First-principles data

1. MgCu6Al8 (R-3, #148): r2SCAN meta-GGA calculated band gap 0.00 eV
2. Cs3EuF7 (Cm, #8): HSE06 hybrid DFT calculated band gap 0.83 eV
3. LaPd3Ga9 (C2/m, #12): r2SCAN meta-GGA absorption of a small sphere in water (400 to 700 nm) 12 μm²/μm³, absorption of a small sphere in water (700 to 1350 nm) 3.3 μm²/μm³
4. Ca2TaN3 (Cmc2_1, #36): r2SCAN meta-GGA elastic constant (C44) 79.0 GPa, elastic constant (C55) 70.1 GPa, elastic constant (C66) 22.6 GPa
5. KCdPS4 (P21/m): r²SCAN+rVV10 electron density of states mass 1.4 m_e, effective density of conduction states at 300 K 4.2e+19 per cm³, distance to the next conduction band 0.22 eV, hole mass 1.4 m_e, hole density of states mass 4.3 m_e, effective density of valence states at 300 K 2.3e+20 per cm³
6. Ra3SrTe4 (Cmmm): HSE06 hybrid DFT calculated band gap 2.48 eV
7. Zn4OS3 (P-43m, #215): r2SCAN meta-GGA elastic constant (C11) 121 GPa, elastic constant (C12) 76.1 GPa, elastic constant (C44) 50.7 GPa
8. CrZn2Al (P4/mmm, #123): r2SCAN meta-GGA field gradient Vzz (Cr) 1.09 ×10²¹ V/m², field gradient's asymmetry (Cr) 0.00, quadrupole coupling size (Cr) 3.97 MHz, highest NQR line (Cr) 1.98 MHz, field gradient Vzz (Zn) 2.90 ×10²¹ V/m², field gradient's asymmetry (Zn) 0.33
9. Y2CBr2 (P-3m1, #164): r²SCAN+rVV10 shifted to the HSE06 gap calculated onset above band gap 0.10 eV, onset of direct absorption at 10 per μm 1.70 eV, direct absorption at 589 nm 19 per μm, efficiency of an ideal solar cell 0.5 μm thick by direct absorption 27.6 %
10. Sc4Bi2SbSe (P2/m, #10): r²SCAN+rVV10 plasma frequency 3.37 eV, rms Fermi velocity 5.78 ×10⁵ m/s, resistivity times mean free path 25.2 ×10⁻¹⁶ Ω m², lowest plasma frequency 3.23 eV, highest plasma frequency 3.49 eV, resistivity times mean free path along best axis 23.8 ×10⁻¹⁶ Ω m²
11. Sr2Pd3PtGe4 (P-4m2): r2SCAN meta-GGA electrons per atom (filled shells, Pd 4d) 9.3, band centre from the Fermi level (filled shells, Pd 4d) -3.55 eV, electrons per atom (filled shells, Pt 5d) 9.0, band centre from the Fermi level (filled shells, Pt 5d) -3.68 eV, electrons per atom (filled shells, Ge 4s) 1.5, band centre from the Fermi level (filled shells, Ge 4s) -8.72 eV
12. CuSbSe2 (R3m, #160): r²SCAN+rVV10 absorption of a small sphere in water (400 to 700 nm) 12 μm²/μm³, absorption of a small sphere in water (700 to 1350 nm) 2.3 μm²/μm³
13. BaTeSe3 (P2_1/m, #11): r²SCAN+rVV10 electrons per atom (filled shells, Ba 5p) 6.0, band centre from the valence band top (filled shells, Ba 5p) -12.56 eV, electrons per atom (filled shells, Te 5s) 1.8, band centre from the valence band top (filled shells, Te 5s) -12.05 eV, electrons per atom (filled shells, Te 5p) 3.4, electrons per atom (filled shells, Se 4p) 4.8
14. NaPu2Cl8 (C2/m): r²SCAN+rVV10 magnetic moment 0.00 μB/atom
15. quartz-type BAsO4 (P3121): r2SCAN meta-GGA mean Bader charge (B) 2.46 e, mean Bader charge (As) 2.96 e, mean Bader charge (O) -1.35 e
16. Na2PaTe3 (C2/m, #12): HSE06 hybrid DFT calculated band gap 2.33 eV